Computed values

InTi3S6 (R-3, rhombohedral), neutral vacancy on the Ti sublattice (site 1 of 2), pure-element reservoirs, 40-atom supercell | DFT-HSE06 (remark: doubtful: it includes the strain energy of another functional's geometry) | formation energy: 4.5 eV
PtSeTe (P21/m), neutral Pt vacancy, 24-atom cell, from the pure elements | DFT (LDA) (remark: doubtful: it includes the strain energy of another functional's geometry) | formation energy: 1.7 eV
Al8NiZr2 (P4/mmm, tetragonal), neutral vacancy on the Zr sublattice, pure-element reservoirs, 33-atom supercell | DFT (LDA) (remark: doubtful: it includes the strain energy of another functional's geometry) | formation energy: 2.1 eV
LaRhPd2Al4 (R-3m), neutral Al-on-Rh antisite, 32-atom cell, from the pure elements | r2SCAN+SOC | formation energy: 2.3 eV
Mo4S2Se5Te (P3m1), neutral Mo-on-Se antisite (site 3 of 5), 36-atom cell, from the pure elements | DFT (LDA) (remark: doubtful: it includes the strain energy of another functional's geometry) | formation energy: 4.8 eV
Al5Ti2 (I4/mmm, tetragonal), neutral interstitial Al, supercell size: 35 atoms, chemical potential limit: Ti-rich | DFT (LDA) (remark: doubtful: it includes the strain energy of another functional's geometry) | formation energy: 2.6 eV
L12 Ni3Cr, neutral interstitial O, supercell size: 32 atoms, chemical potential limit: Cr-rich | DFT-HSE06 (remark: doubtful: it includes the strain energy of another functional's geometry) | formation energy: 1.0 eV
Pd3IrNb4Si4 (Pm, monoclinic), neutral vacancy on the Si sublattice (site 4 of 4), pure-element reservoirs, 24-atom supercell | r2SCAN+SOC (remark: doubtful: it includes the strain energy of another functional's geometry) | formation energy: 3.0 eV
InMoNb14 (P4/mmm, tetragonal), neutral vacancy on the Nb sublattice (site 5 of 5), pure-element reservoirs, 32-atom supercell | MACE-MPA-0 (machine-learned potential) | formation energy: 2.7 eV
TiSiNbGe3 (C2, monoclinic), neutral vacancy on the Ge sublattice (next to 3 Ge, 3 Nb, 2 Si and 2 Ti), pure-element reservoirs, 36-atom supercell | DFT-PBEsol | formation energy: 1.9 eV
Al2InN2As (Cm, monoclinic), neutral N antisite on the As site (next to 3 Al and 1 In), pure-element reservoirs, 36-atom supercell | DFT-PBEsol | formation energy: -2.2 eV
ZnTe2V2O10 (P-1, triclinic), neutral vacancy on the O sublattice (site 1 of 5), pure-element reservoirs, 30-atom supercell | DFT-r2SCAN | formation energy: 3.3 eV
In5CsS8 (C2/m, monoclinic), neutral vacancy on the In sublattice (site 2 of 3), pure-element reservoirs, 28-atom supercell | DFT-r2SCAN | formation energy: 4.2 eV
LaBaNO (R3m, rhombohedral), neutral Ba antisite on the La site, pure-element reservoirs, 28-atom supercell | DFT-r2SCAN | formation energy: 3.0 eV
V3Ta2HfC6 (P4mm, tetragonal), neutral vacancy on the Ta sublattice (site 1 of 2), pure-element reservoirs, 48-atom supercell | PET-MAD-S 1.6 (machine-learned potential) | formation energy: 4.9 eV
Sn5Ge2Si5 (P1, triclinic), neutral vacancy on the Si sublattice (next to 2 Ge, 1 Si and 1 Sn), pure-element reservoirs, 24-atom supercell | AM05 (remark: doubtful: it includes the strain energy of another functional's geometry) | formation energy: 1.0 eV
In5AuLa (P4/mmm, tetragonal), neutral La antisite on the In site (12-fold site), pure-element reservoirs, 28-atom supercell | DFT-PBEsol (remark: doubtful) | formation energy: 0.1 eV
Pd12Sc3Mg (P4/mmm, tetragonal), neutral vacancy on the Pd sublattice (site 4 of 5), pure-element reservoirs, 32-atom supercell | PET-OMat-S (machine-learned potential) | formation energy: 1.5 eV
La8SbP3Te4 (R-3m, rhombohedral), neutral vacancy on the Te sublattice (site 2 of 2), pure-element reservoirs, 32-atom supercell | MS-PBEl (remark: doubtful: it includes the strain energy of another functional's geometry) | formation energy: 4.1 eV
TaTiCN (R3m, rhombohedral), neutral vacancy on the C sublattice, pure-element reservoirs, 28-atom supercell | PET-MAD-S 1.6 (machine-learned potential) | formation energy: 1.2 eV
HfFe4Pt (F-43m), neutral Pt vacancy, 24-atom cell, from the pure elements | DFT-HSE06 (remark: doubtful: it includes the strain energy of another functional's geometry) | formation energy: 4.3 eV
AgPt4Ca (F-43m, cubic), neutral vacancy on the Pt sublattice, pure-element reservoirs, 24-atom supercell | DFT-r2SCAN | formation energy: 1.9 eV
YScSb2 (P-3m1), neutral Sc vacancy, 36-atom cell, from the pure elements | PET-MAD-S 1.6 (machine-learned potential) | formation energy: 4.4 eV
SnIn2Ni6Sb (Pmm2, orthorhombic), neutral vacancy on the In sublattice (site 1 of 2), pure-element reservoirs, 30-atom supercell | DFT-r2SCAN | formation energy: 3.0 eV
H2Pb3O3I2 (P-1, triclinic), neutral vacancy on the I sublattice (1-fold site), pure-element reservoirs, 40-atom supercell | DFT-PBEsol | formation energy: 2.8 eV
Fe4Ti3Zr (P4/mmm, tetragonal), neutral Zr antisite on the Fe site, pure-element reservoirs, 32-atom supercell | MACE-MPA-0 (machine-learned potential) | formation energy: 2.8 eV
Sr2BaS3 (P-3m1, trigonal), neutral vacancy on the Ba sublattice, pure-element reservoirs, 24-atom supercell | DFT (LDA) (remark: doubtful: it includes the strain energy of another functional's geometry) | formation energy: 7.6 eV
Hg3MgTe4 (Pmn2_1, orthorhombic), neutral Te antisite on the Hg site (site 2 of 2), pure-element reservoirs, 32-atom supercell | DFT-HSE06 | formation energy: 1.9 eV
ZnMg7 (P-6m2, hexagonal), neutral Zn antisite on the Mg site (site 1 of 3), supercell size: 48 atoms, chemical potential limit: Zn-rich | SCAN+rVV10 (remark: doubtful: it includes the strain energy of another functional's geometry) | formation energy: 0.0 eV
Ag4Br3I (I-42m), neutral Br-on-I antisite, 32-atom cell, from the pure elements | r2SCAN+D3(BJ) (remark: doubtful: it includes the strain energy of another functional's geometry) | formation energy: -0.1 eV
Zn2Ag3La (P6/mmm, hexagonal), neutral vacancy on the Ag sublattice, pure-element reservoirs, 36-atom supercell | DFT-PBEsol | formation energy: 1.1 eV
Ba2SiSSe3 (P2_1/m, monoclinic), neutral vacancy on the Se sublattice (site 2 of 2), pure-element reservoirs, 28-atom supercell | DFT-HSE06 (remark: doubtful: it includes the strain energy of another functional's geometry) | formation energy: 2.6 eV